Simulation summary

At the Meep, on r2SCAN with the gap of HSE06 level, LiGaWMo2O8 (No. 8) shows an efficiency of a flat lens's zone at 633 nm of 70 %.